Task: estimate the DFT (r2SCAN) result for the Ti–C complex (Ti_Hf–C_O) in monoclinic hafnium oxide (P21/c).
Answer: metastable ε(−1/−2) − E_v 2.25 eV